- OH-terminated amorphous SiO2 (4.1 OH nm⁻²), C atom (in C6H16NSi; bonded to 3 H and C; one of 2 alike) of the adsorbed product of the step O-H* + SiMe3(NEt2) → O-SiMe2(NEt2)* + CH4, adsorbed at an areal density of 0.69/nm²: r2SCAN ΔSCF on r2SCAN+rVV10 geometries (remark: its lab check passed, but had no case like this; one small patch, and a learned potential made the glass; the surface is metastable, as it has a lower form; the product may have lower forms) C 1s XPS peak position on a binding-energy scale zeroed at the adsorbate-free surface's vacuum level and calibrated with one measured line 290.05 eV
- Ru(0001) slab with an ordered (2×2) overlayer of O adatoms in threefold hcp positions (¼ monolayer), C atom (bonded to 3 H and Si; C-Si 1.89 Å; one of 2 alike) of intact adsorbed SiMe3(NHSiMe3), adsorbed at an areal density of 0.99/nm²: RPBE ΔSCF on r2SCAN+rVV10 geometries (remark: its lab check passed, but had no case like this) C 1s BE (vs. EF, one-point calibration to experiment) 283.56 eV